Simulation summary

- AgLiCs2Br2Cl2 (space group Pmm2): rVV10 (remark: doubtful: the cell and its end members may not have kept one structure) Cs2LiAgBr4–Cs2LiAgCl4 mixing energy (P4mm endmembers as reference) 11.06 meV atom⁻¹
- AgLiCs2Br3Cl (space group P4mm): N12 (remark: doubtful: it includes the strain energy of another functional's geometry) Cs2LiAgBr4–Cs2LiAgCl4 mixing energy (P4mm endmembers as reference) -2.541 meV atom⁻¹